Simulation summary

reaction Ru(dmbd)(CO)3(g) + 5/4 CH3CH2OH(g) → Ru(s) + 5/4 dmbd(g) + 5/4 CH3CHO(g) + 3/2 CO2(g), dmbd: 2,3-dimethylbutadiene by ωB97M(2) with measured sublimation enthalpies (remark: the same calculation in ωB97M-V missed its lab check) → ΔH_rxn(298 K) 0.66 eV
non-crystalline In–Ga–Zn oxide with [In]:[Ga]:[Zn] = 1:1:4, Ga atom (with a share of the trapped electrons; neighbours O at 1.88, 1.90 and 1.92 Å; nearest metal In at 2.58 Å; 1.55 Å from the defect) at an O vacancy holding one H (charge -1; as H on metal; the missing O was bonded to 1 In and 3 Zn; nearest metals Ga at 1.5 Å, In at 1.8 Å, Zn at 2.5 Å, Zn at 2.6 Å and Zn at 3.3 Å) by r2SCAN meta-GGA (remark: not checked against measurements; a learned potential made the glass; metals trap two of the electrons, and in HSE06 such forms are almost never as stable as charge +1; without the cell's charged background, about 0.2 eV higher per unit of positive charge; with the core hole its sign may differ) → Ga 1s binding energy shift in the initial-state approximation, relative to the Ga mean in the pristine film 0.20 eV, defect-induced initial-state shift in the Ga 1s binding energy of the same atom 0.22 eV
isolated slab with 6 metal-atom layers built from bulk ferroelectric Pca21 Hf₀.₅Zr₀.₅O₂ in the (100) orientation, polar along c, Hf and Zr ordered in alternate layers, after adsorption of 3 H₂O on each face of the 26 Å² cell by r²SCAN+rVV10 (remark: not checked against measurements) → energy above the monoclinic bulk (space group P21/c), with H₂O referenced to the free molecule at 0 K -102.8 meV per cation, bulk energy difference ΔE, parent phase minus monoclinic (P21/c) phase 38.7 meV per cation
gas-phase electron-impact dissociative ionization Co(CO)(NO)(OH₂) + e⁻ → CO⁺ + Co(NO)(OH₂) + 2e⁻ by ωB97M-V//ωB97X-D3(BJ) (remark: not checked against measurements; spin-contaminated) → thermodynamic threshold energy at 0 K 15.44 eV
gas-phase electron-impact dissociative ionization GeCl₃Br + e⁻ → Br⁺ + GeCl₃ + 2e⁻ by B2GP-PLYP-D3(BJ)//ωB97X-D3(BJ) (remark: not checked against measurements) → thermodynamic threshold energy at 0 K 14.86 eV
the gas-phase dissociative electron attachment e⁻ + AlMe2(CH2SiMe3) → AlMe2⁻ + CH2SiMe3 by PBE0-D3(BJ)//ωB97X-D3(BJ) (remark: not checked against measurements) → thermodynamic threshold energy at 0 K 2.69 eV
gas-phase dissociation Mo(MeCp)(CO)2(NO) → Mo(MeCp)(CO)(NO) + CO by ωB97M-V//ωB97X-D3(BJ) (remark: not checked against measurements) → energy required to break the bond at T = 0 K 2.02 eV
beta-silicon nitride, O_N defect, nitrogen site having 3 silicon neighbours, mean distance 1.73 Å, excess of spin-up over spin-down worth 1 μB at charge 0 and 0 μB at charge -1 by HISS (remark: one charge is never the lowest (negative U); such values missed their lab check) → relaxation energy in charge state 0, from the equilibrium geometry of charge state -1 1.33 eV, Huang–Rhys S of the final charge state 0 after a vertical transition at the geometry of charge state -1 25, effective phonon energy at charge 0, 0/-1 configuration coordinate 49 meV, relaxation energy in charge state -1, from the equilibrium geometry of charge state 0 1.36 eV, Huang–Rhys S of the final charge state -1 after a vertical transition at the geometry of charge state 0 25, effective phonon energy at charge -1, 0/-1 configuration coordinate 50 meV
B-doped 3C-SiC (F-43m) with 3.12% of the Si sites substituted (1.5×10²¹ cm⁻³), periodically repeated neutral dopants, lattice constants fixed at the undoped r2SCAN values, no SOC by r2SCAN meta-GGA (remark: not checked against measurements) → doping-induced valence band edge shift (aligned at the host cores) 0.149 eV, valence-band-edge spectral weight after doping 98 %, B contribution to the valence band maximum 1.4 %, EC(doped) − EC(undoped) with the host cores aligned 0.131 eV, band-unfolding weight of the CBM state 100 %, B character at the bottom of the conduction band 0.4 %
non-crystalline In–Ga–Zn oxide with [In]:[Ga]:[Zn] = 1:3:6, O atom (bonded to 3 Ga and 1 Zn at 1.87 to 2.03 Å), quenched, defect-free, sample ID 2 by HSE06 on r²SCAN geometries (remark: such values missed their lab check; a learned potential made the glass) → ¹⁷O quadrupolar coupling constant C_Q -2.08 MHz
dissociation of MnI(CO)₅ into Mn(CO)₅ and I in the gas phase by PBE0-D3(BJ)//ωB97X-D3(BJ) (remark: not checked against measurements) → energy required to break the bond at T = 0 K 2.24 eV
rhombohedral YOF (space group R-3m), C on Y's site by DD-RSH-CAM (remark: the host's gap may be too wide; this method missed its lab check) → (+/-) charge transition level above the VBM 5.95 eV, (+/-) charge transition level below the CBM 2.58 eV, (-/3-) charge transition level above the VBM 6.64 eV, (-/3-) charge transition level below the CBM 1.89 eV
rhodium silicide (RhSi) (space group P2₁3), unsupported 0.81-nm-thick nanosheet with (111) faces, made, thickness: 12 atomic layers, surfaces: nonequivalent, top termination: Rh, cut 0.81 Å above the next Si layer by PBEsol + non-self-consistent spin-orbit coupling on rescaled r²SCAN geometries → g(EF), electronic density of states per atom at the Fermi level 0.685 states/(eV atom)
adsorbed CH₃NHCH on Cu(111) by rev-vdW-DF2 → net adsorbate charge (Bader partitioning of the electron density) 0.00 e, work function shift on adsorption at 1 adsorbate per 0.9 nm² -1.34 eV, top harmonic vibrational frequency of the adsorbed species 3291 1/cm
an O vacancy holding one H in amorphous InGaZnO4 (cooled at 270 K/ps) by HSE06 hybrid DFT (remark: a learned potential made the glass; not checked against measurements) → spread (1σ) over sites in the reaction energy per H of H₂ gas filling the vacancy, with charge 0 empty and +1 filled and the Fermi energy at the CBM 0.30 eV, spread (1σ) over sites in the reaction energy per H of H₂ gas filling the vacancy, with charge +2 empty and +1 filled and the Fermi energy at the CBM 0.50 eV
gas-phase dissociation C6H5Br⁻ → Ph⁻ + Br, parent molecule: bromobenzene by ωB97M-V//ωB97X-D3(BJ) (remark: not checked against measurements) → energy of dissociation at 0 K 2.39 eV
3C-SiC (space group F-43m), Na on C's site, charge +3, Na relaxed off the site, no free-carrier scattering, 1e20 defects/cm³ by PBEsol (partly with r²SCAN force constants) + T-matrix and Boltzmann transport (remark: the same calculation in r2SCAN missed its lab check on dopants that give free carriers; the defect's scattering is probably a little low; from a small supercell, whose images affect the defect strongly; rough, as a distortion around the defect is nearly unstable) → LTC at 300 K with the defect modelled solely by changes in interatomic force constants 151 W m-1 K-1
Si vacancy with added 2 H near the interface of SiO2 on Si(001) (model 3), in the silicon, 3.4 Å away from interface 1 by HSE06 hybrid DFT (remark: one site in one model; includes a wider rearrangement of the stack; not checked against measurements) → binding energy (positive if bound) relative to 2 separate atoms of interstitial H 8.3 Å into the Si (Fermi level at the CBM of Si) 3.75 eV
wurtzite beryllia, Mg_Be defect, q = -2, defect density 1×10²⁰ cm⁻³, RTA at 300 K, without phonon-carrier scattering by r²SCAN + T-matrix and Boltzmann transport (remark: this method missed its lab check on dopants that give free carriers; the defect's scattering is probably a little low) → frequency below which phonons carry 50% of the heat 10 THz, phonon mean free path at 50% cumulative thermal conductivity 22 nm
a stack of Al2O3 on In0.5Ga0.5As(110), interface 1, the upper (110) face of In0.5Ga0.5As against Al2O3 by HSE06 hybrid DFT (remark: one small model of the interface; the alloy is an ordered stand-in; this method missed its lab check) → VBO (VBM of In₀.₅Ga₀.₅As minus VBM of amorphous Al₂O₃) 4.11 eV, CB offset for electrons in In₀.₅Ga₀.₅As at the barrier of amorphous Al₂O₃, EC(a-Al₂O₃) − EC(In₀.₅Ga₀.₅As) 0.81 eV
amorphous SiO2 with 4.1 OH per nm², C atom (in C4H12NSi; bonded to 3 H and C; one of 2 alike) of the adsorbed product of the step O-H* + SiH2(NEt2)2 → O-SiH2(NEt2)* + HNEt2, coverage 0.69 per nm² by HSE06 ΔSCF on r²SCAN+rVV10 geometries (remark: its lab check passed, but had no case like this; one small patch, and a learned potential made the glass; the surface is metastable, as it has a lower form; the product may have lower forms) → EB(C 1s) (adsorbate-free surface E_vac = 0, calibrated to one experimental line) 290.18 eV
Al–Sc co-doped polar o-phase HfO₂ (Pca2_1) with Al on 6.25% and Sc on 6.25% of cation sites, compensated by vacancies on 3.12% of O sites, zero stress, single Hf₂₈Al₂Sc₂O₆₂ SQS, homogeneous polarization switching via Pbcm, O ions crossing the cation planes by DFT-LDA (remark: the same calculation in r2SCAN+rVV10 missed its lab check; real films switch at far lower fields) → forward-switching intrinsic Ec, from the steepest gradient of the energy–polarization path 17.2 MV/cm, intrinsic Ec from the steepest slope of the path (backward) 16.1 MV/cm
non-crystalline In–Ga–Zn oxide with [In]:[Ga]:[Zn] = 1:2:1, Zn atom (bonded to 3 O; to 4 O without the defect; 2.08 Å from the defect) at an O vacancy holding one H (charge +1; as H on metal; the missing O was bonded to 1 Ga and 3 Zn; nearest metals Zn at 1.7 Å, Zn at 1.9 Å, Zn at 2.1 Å, Ga at 2.7 Å and In at 3.5 Å) by r2SCAN meta-GGA (remark: not checked against measurements; a learned potential made the glass; without the cell's charged background, about 0.2 eV higher per unit of positive charge; with the core hole its sign may differ) → Zn 1s binding energy shift in the initial-state approximation, relative to the Zn mean in the pristine film 0.95 eV, defect-induced initial-state shift in the Zn 1s binding energy of the same atom 0.97 eV
Cu₂O(100) with a bridging OH density of 5.6 nm⁻², as a model of the native oxide on Cu, reaction AlMe2(OiPr) → AlMe(OiPr)* + Me* (AlMe2(OiPr) = isopropoxodimethylaluminium), surface cell area 1.43 nm², p = 10 Pa by transition-state theory on r²SCAN+rVV10 (remark: this method missed its lab check on sticking probabilities; includes a rearrangement of the surface; the product can fall back, so it assumes a further step that takes 1 s; with estimated vibrations) → common logarithm of the net per-site reaction rate in s⁻¹ at 150 °C, competition from other reactions ignored -1.6, common logarithm of the net per-site reaction rate in s⁻¹ at 250 °C, competition from other reactions ignored -1.2, common logarithm of the net per-site reaction rate in s⁻¹ at 350 °C, competition from other reactions ignored -2.1, common logarithm of the net per-site reaction rate in s⁻¹ at 450 °C, competition from other reactions ignored -3.9